DFT results

- α-moly disilicide, uniaxially strained by -2.4% along [001]: DFT (PBEsol) D(E) averaged from about 0.2 eV below to about 0.2 eV above EF 0.080 states/eV per atom
- tellurium (Pm-3m): DFT (r2SCAN) D(E) averaged from about 0.2 eV below to about 0.2 eV above EF 0.530 states/eV per atom, average band velocity magnitude at EF 16.42 10⁵ m/s
- titanium monosilicide (Cmmm): WC D(E) averaged from about 0.2 eV below to about 0.2 eV above EF 0.565 states/eV per atom
- Co3NiSiSn (P3m1), same cell size and shape as Co3NiSiGe: DFT (LDA) D(E) averaged from about 0.2 eV below to about 0.2 eV above EF 0.844 states/eV per atom
- BaSrNiSbO6 (F-43m): DFT (PBE) (remark: doubtful) D(E) averaged from about 0.2 eV below to about 0.2 eV above EF 0.157 states/eV per atom
- ordered Ta0.4Nb0.6P (Immm): DFT (PBE) D(E) averaged from about 0.2 eV below to about 0.2 eV above EF 0.653 states/eV per atom
- Ti2MnRh (P4/mmm): RPBE (remark: doubtful) D(E) averaged from about 0.2 eV below to about 0.2 eV above EF 0.264 states/eV per atom
- TaHfC2 (P-6m2): DFT (LDA) D(E) averaged from about 0.2 eV below to about 0.2 eV above EF 0.288 states/eV per atom, average band velocity magnitude at EF 6.022 10⁵ m/s